First-principles data

When the reaction CH3CH(CH3)OH* → CH3C(CH3)OH* + H* on Ru(0001) precovered with 1.3 cod per nm² (1.59 nm² cell, cod: 1,5-cyclooctadiene) is calculated with harmonic transition-state theory on r2SCAN+rVV10//rev-vdW-DF2 (remark: the same calculation in rev-vdW-DF2 missed its lab check on clean surfaces' barriers; any barrier to entering the layer is left out; may be too fast, as any rise to the separated fragments isn't counted), the common logarithm of the reaction probability per surface collision from the gas phase at 300 °C, layer blocking not included is -2.4. We ran harmonic transition-state theory on optB88-vdW//rev-vdW-DF2 on the loss of one I atom from adsorbed CH3CH2I to the Ir(111) surface, leaving C2H5* and I*, at a CO precoverage of 7.8 per nm² (surface cell area 1.03 nm²) (remark: the same calculation in rev-vdW-DF2 missed its lab check on clean surfaces' barriers; the barrier may be too high, as the path starts above the reactants' lowest state; the layer rearranges into a higher form than its reference, and a lower one may exist; any barrier to entering the layer is left out; further bonds break past the saddle) and found that its common logarithm of the reaction probability per surface collision from the gas phase at 300 °C, layer blocking not included is -3.9. We ran harmonic transition-state theory on rev-vdW-DF2 on SiH3N(CH3)2* → N(CH3)2* + SiH3* on the (111) face of NiSi, Ni/Si-terminated, with 1.3 iPr-amd nm⁻² preadsorbed (1.54 nm² cell, iPr-amd: N,N'-diisopropylacetamidinate) (remark: this method missed its lab check on clean surfaces' barriers; only an estimate, as no saddle converged; may be too fast, as any rise to the separated fragments isn't counted) and found that its common logarithm of the reaction probability per surface collision from the gas phase at 300 °C, layer blocking not included is -2.5. When RhCl(CO)2(ads) → RhCl(CO)(ads) + CO(ads) on Al-covered Rh(211), initial Al coverage 5.6 atoms nm⁻² (surface cell area 1.07 nm²) is calculated with harmonic transition-state theory on r2SCAN+rVV10//rev-vdW-DF2 (remark: the same calculation in rev-vdW-DF2 missed its lab check on clean surfaces' barriers; the slab's lower magnetic state isn't used; may be too fast, as any rise to the separated fragments isn't counted), the log10 of the probability of reaction per surface impingement from the gas at 300 °C is 0.0. We ran harmonic transition-state theory on r2SCAN+rVV10//rev-vdW-DF2 on the reaction Al(CH3CH(CH2)CH3)3* → Al(CH3CH(CH2)CH3)2* + CH3CH(CH2)CH3* on Al-terminated RuAl(100) precovered with 1.9 CH3CH(CH2)CH3 per nm² (surface cell area 1.61 nm²) (remark: the same calculation in rev-vdW-DF2 missed its lab check on clean surfaces' barriers; any barrier to entering the layer is left out; may be too fast, as any rise to the separated fragments isn't counted) and found that its common logarithm of the reaction probability per surface collision from the gas phase at 300 °C, layer blocking not included is -0.3. When the surface reaction SiHCl3_ad → SiHCl2_ad + Cl_ad on Si-terminated NbSi2(10-12) in the presence of 16.3 coadsorbed F per nm² (surface cell area 1.53 nm²) is calculated with harmonic transition-state theory on rev-vdW-DF2 (remark: this method missed its lab check on clean surfaces' barriers; the layer has a lower arrangement that the search missed; the barrier may be too high, as the path starts above the reactants' lowest state; the surface itself rearranges; the layer rearranges into a higher form than its reference, and a lower one may exist; may include a further rebuilding of the surface), the common logarithm of the reaction probability per surface collision from the gas phase at 300 °C, layer blocking not included is -39.1. We ran harmonic transition-state theory on RPBE//rev-vdW-DF2 on the reaction Ti(CH3)2Cp2* → Ti(CH2)(CH3)Cp2* + H* on Si-terminated C54-TiSi2(111) precovered with 17.6 Ti per nm² (surface cell area 1.82 nm²) (remark: the program warned about an electronic state; may be too fast, as any rise to the separated fragments isn't counted) and found that its log10 of the probability of reaction per surface impingement from the gas at 300 °C is -0.1. When the reaction HCOOH* → COOH* + H* on Mo(110) precovered with 2.9 (CH3)3CN per nm² (1.75 nm² cell) is calculated with harmonic transition-state theory on rev-vdW-DF2 (remark: this method missed its lab check on clean surfaces' barriers; any barrier to entering the layer is left out), the common logarithm of the reaction probability per surface collision from the gas phase at 300 °C, layer blocking not included is 0.0.